According to LDA, FeCo4 (I4/mmm) (-2% uniaxial strain along [100]) has a DOS near E_F (about ±0.2 eV) of 1.117 states/eV per atom, a spin polarisation in the vicinity of the Fermi level of -40.21 % and a maximum site-projected spin moment of 2.392 μB.

According to WC, MoTaC₂ (P4/mmm) has a DOS near E_F (about ±0.2 eV) of 0.455 states/eV per atom and a ⟨v_F⟩ of 6.934 10⁵ m/s.

According to vdW-DF-C09, NiFeB₂ (I-4m2) has a DOS near E_F (about ±0.2 eV) of 0.632 states/eV per atom, a spin polarisation in the vicinity of the Fermi level of -45.20 % and a maximum site-projected spin moment of 1.093 μB.

According to optB88-vdW, MoNbTa₂C₄ (Cm) (ε_biax = +2.4% in the (001) plane) has a DOS near E_F (about ±0.2 eV) of 0.346 states/eV per atom.

According to r2SCAN+rVV10, HfWSi4 (Cmmm) has a DOS near E_F (about ±0.2 eV) of 0.301 states/eV per atom.

At the PBEsol level, Al₆Cu₂Ru (P-3m1) shows a DOS near E_F (about ±0.2 eV) of 0.384 states/eV per atom.

According to PBEsol, MoTiSr₂O₆ (P4/mmm) has a DOS near E_F (about ±0.2 eV) of 0.242 states/eV per atom.

According to PBE, HfTiCN (P4/mmm) (biaxially strained by +2% in the (001) plane, cell otherwise fixed) has a DOS near E_F (about ±0.2 eV) of 0.295 states/eV per atom, a ⟨v_F⟩ of 6.652 10⁵ m/s, a ΔE vs. the undeformed cell of 17.75 meV/atom and a mean in-plane normal stress in the tension-positive convention of 12.11 GPa.

According to PBEsol, Rh₃ErC (Pm-3m) (remark: doubtful: the run may have ended in a false, metastable or unconverged electronic or spin state) has a DOS near E_F (about ±0.2 eV) of 3.875 states/eV per atom, a spin polarisation in the vicinity of the Fermi level of -91.37 % and a maximum site-projected spin moment of 2.617 μB.

According to LDA, WC-type zirconium monotelluride (biaxially strained by +1.5% in the (0001) plane, cell otherwise fixed) (remark: doubtful) has a DOS near E_F (about ±0.2 eV) of 0.165 states/eV per atom.

At the MS2 level, CuIn₂ (Fm-3m) shows a DOS near E_F (about ±0.2 eV) of 0.322 states/eV per atom and a ⟨v_F⟩ of 12.78 10⁵ m/s.

According to rev-vdW-DF2, ZrTaS₄ (P2/m) has a DOS near E_F (about ±0.2 eV) of 0.352 states/eV per atom.

According to optB86b-vdW, W₂ZrN₃ (I4/mmm) has a DOS near E_F (about ±0.2 eV) of 0.527 states/eV per atom.

According to MS2, CoNiSi4 (P4/mmm) (-1.2% biaxial strain in the (001) plane) has a DOS near E_F (about ±0.2 eV) of 0.174 states/eV per atom.

According to r2SCAN, HfTiVN3 (P3m1) (+1.6% biaxial strain in the (10-10) plane) has a DOS near E_F (about ±0.2 eV) of 0.491 states/eV per atom and a mean in-plane normal stress in the tension-positive convention of 8.581 GPa.

Measurements on Fe (Fm-3m) find an ordered moment of 0.7 μB (γ (fcc), for Fe, approximate, metastable γ-Fe at low temperature). According to r2SCAN, gamma-elemental iron (remark: not the ground state) has a DOS near E_F (about ±0.2 eV) of 0.665 states/eV per atom, a ⟨v_F⟩ of 4.994 10⁵ m/s, a spin polarisation in the vicinity of the Fermi level of -65.12 % and a maximum site-projected spin moment of 2.880 μB.